formula & symmetry & theory & remark & theoretical reach of empty surface states into the gap [eV] & theoretical reach of filled surface states into the gap [eV] & theoretical part of the gap that surface states fill [eV] \\
\hline
Be$_3$TeSe$_2$ & Cc & a search for surface states (r²SCAN+rVV10) & may differ on a face or cut of like energy & 0.31 & 0.00 & 0.31 \\